Simulation summary

We ran RPBE on diffusion of the Ni vacancy along the coincidence interface of Si-terminated NiSi2(111) with N-terminated TiN(111) (7:12 heterointerface supercell, azimuthal angle 10.9°, misfit strain of -2.8% and -2.8% accommodated in TiN) (remark: the same calculation in r2SCAN missed its lab check; an idealized interface) and found that its migration barrier along [-101] is 2.05 eV, its migration barrier along [1-21] is 2.05 eV, its excess migration barrier over bulk for the easiest direction is 0.21 eV and its migration barrier in the easiest direction minus the bulk's, plus the segregation energy is -1.26 eV.

We ran HISS on one added water molecule, intact or split into two hydroxyls, in amorphous Ga-Zn oxide (Ga:Zn = 5:1) (remark: a learned potential made the glass; not checked against measurements, and a related check on crystals missed) and found that its standard deviation over sites neighboring voids of the energy change on splitting the molecule into two hydroxyls is 0.36 eV.

When the reaction Si-C + CH3OH → Si-OCH3 + H-C of one molecule with one Si-C bond in hydrogenated amorphous silicon carbide (a-SiC:H, 42 at.% H, Si40C44H60 cell) (at a representative 1.86 Å Si–C bond, with the attacked Si coordinated by 1 H and 3 C, and the leaving C by 4 Si at 95°, 104° and 109° to that bond) is calculated with transition-state theory on r²SCAN+rVV10 (remark: not checked against measurements; the glass is a bond-switching model; no tunnelling or back reaction), the log10 of the pre-exponential factor in s⁻¹ at 900 °C, including the zero-point contribution is 13.2.

We ran ωB97M-V/C-PCM//B3LYP-D4 on Si-O bond breaking by H3PO4(aq) in SiO2 modeled as a Si(OH)2F-OSi(OH)3 cluster (3 additional explicit water molecules, 1 M etchant, associative mechanism) (remark: this method missed its lab check) and found that its ΔG of the reactant complex vs. separated reactants (25 °C) is -3.9 kJ/mol and its Gibbs free energy at 25 °C of adduct intermediate Int1 referenced to the infinitely separated reactants is 17.1 kJ/mol.

When Ti diffusion along the Ir Σ5(001) twist GB (fcc) is calculated with PBEsol (remark: the same calculation in r2SCAN missed its lab check), the Ti–V pair migration energy along [310] (Ir sites) is 1.39 eV, the Ti–V pair migration energy along [-130] (Ir sites) is 1.40 eV, the Ti interstitial/interstitialcy migration energy, [310] direction is 1.39 eV and the Ti interstitial/interstitialcy migration energy, [-130] direction is 1.39 eV.

We ran HSE06 on the silicon-nitrogen pair (Si_{Ga}–N_{i}) in gallium mononitride (charge +1, spin 1/2, about Cs symmetry, nucleus: Ga with 4 N at 1.96 Å, 2.9 Å from the atom with the most spin) (remark: the isotropic part lacks core polarization) and found that its smallest-magnitude principal value of the ⁶⁹Ga hyperfine tensor is -9.27 MHz, its ⁶⁹Ga principal hyperfine coupling constant (second largest in magnitude) is -11.6 MHz and its principal value of A(⁶⁹Ga) with the greatest magnitude is -11.7 MHz.

When the band of the bend of OH bonded to Hf and Si (one mode per cell) at the reacting site after the step O-HfCl3* + tBuOH → O-HfCl2(OtBu)* + HCl (earlier: HfCl4 binds at O-H and loses Cl as HCl) on α-cristobalite SiO2(101) slab bearing 4.9 single silanols (≡Si-OH) per square nanometer of surface (1.6 nm² surface cell) is calculated with PBEsol (remark: not checked against measurements; the product may have lower forms; rough, from few k-points), the IR intensity per cell summed over both in-plane directions is 42 km/mol.

When an O atom (bonded to 3 Ga; 1.91 Å from the defect) at interstitial H (charge +1; as a hydroxyl; nearest metals Ga at 2.5 Å, Ga at 2.5 Å, Ga at 2.6 Å, Ga at 2.8 Å and Ga at 2.8 Å) in amorphous Ga2O3 is calculated with HSE06 on r²SCAN geometries (remark: such values missed their lab check; a learned potential made the glass), the ¹⁷O C_Q is 5.41 MHz.

We ran transition-state theory with Eckart tunneling on PBE0-D3(BJ)//ωB97X-D3(BJ) on the gas-phase protolysis SiH(N(CH3)2)3 + N2H4 → Si(N(CH3)2)3(NHNH2) + H2 (remark: the same calculation in ωB97M-V missed its lab check on rates) and found that its log10 of the bimolecular rate constant in cm³/(molecule·s) at 100 °C (high-pressure limit) is -34.4, its log10 of the bimolecular rate constant in cm³/(molecule·s) at 200 °C (high-pressure limit) is -30.4, its log10 of the bimolecular rate constant in cm³/(molecule·s) at 300 °C (high-pressure limit) is -27.8 and its log10 of the bimolecular rate constant in cm³/(molecule·s) at 400 °C (high-pressure limit) is -25.8.

We ran HISS on nitrogen substituting for oxygen near the interface of amorphous Al2O3 on amorphous InGaZn4O7 (0.3 Å into the amorphous Al2O3 from interface 1, at a site bonded to 1 Al + 1 Ga + 2 Zn, Fermi level at the VBM of amorphous InGaZn4O7, against N2 molecules and O2 molecules) (remark: one site in one model; not converged with the cell's size; not checked against measurements) and found that its formation energy, charge state +1 is 3.35 eV.

When C on Ge's site next to interstitial H in diamond-cubic Ge (space group Fd-3m) (at the measured lattice, charge 0, spin 1/2, about C3v symmetry, nucleus: Ge with 4 Ge at 2.41 to 2.45 Å, 2.41 Å from the atom with the most spin, mean of 3 alike) is calculated with PBEsol on HSE06 geometries, the net spin within the atom's Voronoi cell is 0.025 electrons.

We ran binary-encounter-Bethe (BEB) theory on G0W0 levels//ωB97X-D3(BJ) on gaseous CoBr3 (name: cobalt tribromide) (remark: not checked against measurements) and found that its electron collisional ionisation rate coefficient in a Maxwellian plasma with kT_e = 2 eV is 4.2e-16 m³/s, its electron collisional ionisation rate coefficient in a Maxwellian plasma with kT_e = 3 eV is 3.7e-15 m³/s, its electron collisional ionisation rate coefficient in a Maxwellian plasma with kT_e = 5 eV is 2.4e-14 m³/s and its electron collisional ionisation rate coefficient in a Maxwellian plasma with kT_e = 10 eV is 1.2e-13 m³/s.

When adsorbed CO2 on the silicon-terminated (210) surface of HfSi (indexed with b < c < a) is calculated with optB88-vdW//rev-vdW-DF2 (remark: the same calculation in rev-vdW-DF2 missed its lab check on binding energies), the harmonic Gibbs free energy of adsorption at 10 Pa and 200 °C is -0.23 eV, the harmonic Gibbs free energy of adsorption at 10 Pa and 300 °C is 0.02 eV and the harmonic Gibbs free energy of adsorption at 10 Pa and 400 °C is 0.26 eV.

We ran HSE06-D3(BJ)//r²SCAN+rVV10 with a CCSD(T) cluster correction on the etch step (*Si)2(*SiI)SiI + H2O(g) + H2O(g) → (*Si)2(*SiI)Si(OH) + HI(g) + H2O(g) (H2O replacing I, with a second H2O as the proton's relay) on Si(100)-(2×1), with one I on each dimer atom (1.18 nm² cell) (remark: not checked against measurements; includes the strain of a crowded layer) and found that its E_coads (both molecules before reaction, negative when bound) is -0.54 eV and its ΔE (separated reactants → separated products) is 0.11 eV.

When a surface Ru atom (bonded to 9 Ru, and to P of the adsorbate; 1.1 Å below the adsorbate-free surface's top heavy atom) beside intact adsorbed PCl3 on Ru(0001) with a quarter monolayer of atomic oxygen adsorbed at hcp hollows in a (2×2) arrangement (surface coverage 0.99 nm⁻²) is calculated with PBEsol ΔSCF on r²SCAN+rVV10 geometries (remark: its lab check passed, but had no case like this; at best metastable, as a reacted form is lower), the binding energy of the Ru 3d5/2 photoemission line (zero at the Fermi level, calibrated using one measured line) is 279.62 eV and the Ru 3d5/2 BE shift from the substrate signal is -0.38 eV.

We ran LDA on Ruddlesden-Popper Ba4Zr3O10 ((001) film at -2% biaxial strain, space group Cmce) (remark: not checked against measurements; the Ruddlesden-Popper cell can't hold tilts that may lower it) and found that its energy cost of straining the stress-free cell is 157.4 meV per formula unit and its average in-plane normal stress (positive in tension) is -4.9 GPa.

When a substitutional carbon impurity at the sulfur site (C_{S}) in molybdenite (molybdenum(IV) sulfide) (space group P63/mmc) (2H polytype, at the measured lattice, charge -1, C3v symmetry, local vibrational mode: the highest of 2, 2-fold degenerate) is calculated with PBEsol, the harmonic wavenumber is 591 cm-1.

We ran ωB97M-V/C-PCM//B3LYP-D4 on the aqueous cleavage of the Si-Si bond of SiH2(NH2)-SiH3 (a cluster model of silicon-rich nitride) by water (associative reaction in pure water with 3 more waters included explicitly) (remark: this method missed its lab check) and found that its ΔG of the reactant complex vs. separated reactants (25 °C) is 20.3 kJ/mol, its ΔG_TS1 vs. isolated reactants (Si–O bond making plus 4 H transfers, T = 25 °C) is 77.1 kJ/mol, its Gibbs free energy at 25 °C of adduct intermediate Int1 referenced to the infinitely separated reactants is -6.4 kJ/mol, its free energy of the second transition state (Si–Si bond breaking) with respect to the isolated reactants at 25 °C is 60.5 kJ/mol, its Gibbs free energy of the second intermediate (bond cleaved, new group on the central atom) relative to the separated reactants at 25 °C is 52.7 kJ/mol and its Gibbs free energy of the product complex relative to the separated reactants at 25 °C is -108.7 kJ/mol.

When an O atom (neighbours Zn at 1.95 Å (which has 4 O), Zn at 1.97 Å (4 O), In at 2.14 Å (5 O), In at 2.28 Å (4 O); 3.15 Å from the defect) at an O vacancy (charge 0; the missing O was bonded to 3 In and 1 Zn; nearest metals In at 2.0 Å, Zn at 2.4 Å, In at 2.5 Å, In at 2.5 Å and In at 3.0 Å) in amorphous InGaZnO_x (In/Ga/Zn molar ratio 1/3/6) (1 eV smearing, energy calibration from the experimental ZnO peak position) is calculated with LAK with a full core hole on r²SCAN geometries (remark: not checked against measurements; a learned potential made the glass; it may ionize in a larger cell), the cross section at the 1st of 3 maxima in the O K-edge NEXAFS spectrum is 0.73 Mb, the maximum cross-section σ_max of O K-edge absorption peak 2 of 3 is 0.90 Mb and the O K-edge XAS peak height (absolute cross section, 3rd of 3 peaks) is 0.33 Mb.

We ran harmonic transition-state theory on rev-vdW-DF2 on the reaction Ti(cyclo[CCHCHCHCH])(N(CH3)2)3* → Ti(N(CH3)2)3* + cyclo[CCHCHCHCH]* on Si/Ti-terminated C54-TiSi2(131) (axes a < b < c) (remark: this method missed its lab check on barriers; an adsorbate's ring lies on the surface, and has nearly left its metal; the barrier may be too low, as DFT didn't follow the whole path) and found that its 200 °C forward rate constant, log10(k/s⁻¹) is 8.1, its 300 °C forward rate constant, log10(k/s⁻¹) is 9.1 and its 400 °C forward rate constant, log10(k/s⁻¹) is 9.8.

When the reaction Si-C + HBr → Si-Br + H-C of one molecule with one Si-C bond in a-SiOCN containing 11 at.% H (Si40O40N18C10H14 cell) (bond of 1.98 Å with low transition-state and product energies, the attacked Si with 2 O, 1 N, 1 C, the leaving C with 2 H, 2 Si at 97°, 109° and 140° to the bond) is calculated with PBE0-D3(BJ) on r²SCAN+rVV10 geometries (remark: the same calculation in r2SCAN+rVV10 missed its lab check on reaction energies; the glass is a bond-switching model), the E(product) − E(empty glass) − E(free molecule) is -2.89 eV.

When a substitutional cobalt impurity at the gallium site (Co_{Ga}) in CuAu-I GaAlAs2 (chemically ordered alloy) is calculated with r²SCAN with HSE06 band edges (remark: a further charge may be stable; this method missed its lab check), the most positive stable charge state is 0.00 e and the minimum stable charge state is -1 e.

We ran DD-r²SCAN on a substitutional carbon impurity at the oxygen site (C_{O}) in hexagonal lanthanum(III) oxide (net magnetization 2 μB (q = +2), 1 μB (q = +1)) (remark: one charge is never the lowest (negative U); the host also self-traps holes; such values missed their lab check) and found that its luminescence band width at 0 K for capture of a hole by the defect with charge +1 is 0.45 eV.

When CF4(ads) on clean Al(111) (0.91 intact molecules per nm²) is calculated with r²SCAN+rVV10 (remark: this method missed its lab check), the adsorbate binding energy E_b (more negative = stronger binding) is -0.16 eV.